## KTi2As2H (P4/mmm)
r2SCAN+rVV10 results
largest atomic moment: 0.24 μB
magnetisation: 0.08 T
size of the spin polarisation at Fermi level: 53 %
lead of parallel spins over the best other order: 0.6 meV per magnetic atom

## Mg(tetrazine)2SiF6
VASP (PBE-D3) results
free diameter at the neck: 2.27 Å
binding of CO2: 48.4 kJ/mol
binding of C2H2: 53.2 kJ/mol
binding of Xe: 29.3 kJ/mol